Simulation summary

Calculations on tetragonal Rh<sub>2</sub>PdAl<sub>3</sub> [P4/mmm, tetragonal] with r2SCAN meta-GGA yield a hyperbolic bandwidth of 0.00 eV and an average interband ε₂ between 800 and 2500 nm of 28.

Calculations on orthorhombic Ta<sub>3</sub>SiN [Cmcm, orthorhombic] with r2SCAN meta-GGA yield an E<sub>form</sub> of -0.8 eV per atom.

Calculations on tetragonal MgZr<sub>3</sub>Mn<sub>2</sub> [P4/mmm, tetragonal] with r2SCAN meta-GGA yield a R(450 nm) of 54 %, a R(550 nm) of 56 %, a R(633 nm) of 58 % and a R(650 nm) of 59 %.

Calculations on orthorhombic Ca<sub>3</sub>Mg<sub>4</sub>Si<sub>4</sub> [Immm, orthorhombic] with r2SCAN meta-GGA yield an ε<sub>2</sub> at 0.5 eV excluding the intraband (Drude) term of 2.3, an ε<sub>2</sub> at 0.75 eV excluding the intraband (Drude) term of 1.3, an ε<sub>2</sub> at 1 eV excluding the intraband (Drude) term of 2.1, an ε<sub>2</sub> at 1.25 eV excluding the intraband (Drude) term of 2.6, an ε<sub>2</sub> at 1.5 eV excluding the intraband (Drude) term of 5.5 and an ε<sub>2</sub> at 2 eV excluding the intraband (Drude) term of 18.

Calculations on orthorhombic Nb<sub>2</sub>Rh<sub>5</sub>Si [Pbam, orthorhombic] with r2SCAN meta-GGA yield an electric field gradient V<sub>zz</sub> at Nb of -1.93 ×10²¹ V/m², a quadrupole asymmetry parameter for niobium of 0.94, a Nb quadrupolar coupling constant C<sub>Q</sub> (absolute value) of 15.0 MHz, a highest nuclear quadrupole resonance frequency of niobium of 2.31 MHz, an electric field gradient V<sub>zz</sub> at Si of 2.83 ×10²¹ V/m² and a quadrupole asymmetry parameter for silicon of 0.51.

With r2SCAN+rVV10, we obtain for TiSnTe3 [Pnma] an electric field gradient V<sub>zz</sub> at Ti of -2.02 ×10²¹ V/m², a quadrupole asymmetry parameter for titanium of 0.32, a Ti quadrupolar coupling constant C<sub>Q</sub> (absolute value) of 12.0 MHz, a highest nuclear quadrupole resonance frequency of titanium of 2.55 MHz, an electric field gradient V<sub>zz</sub> at Sn of -6.66 ×10²¹ V/m² and a quadrupole asymmetry parameter for tin of 0.69.

Calculations on orthorhombic HfZrRh [Cmcm, orthorhombic] with r2SCAN meta-GGA yield a CIELAB lightness of 80, a CIELAB a* of -2, a yellowness (b*) of 4 and a colour coordinate C* (CIELAB) of 5.

Calculations on tetragonal Zr<sub>3</sub>NbPd<sub>12</sub> [P4/mmm, tetragonal] with r2SCAN meta-GGA yield a local magnetic moment on Nb of 0.80 μ_B.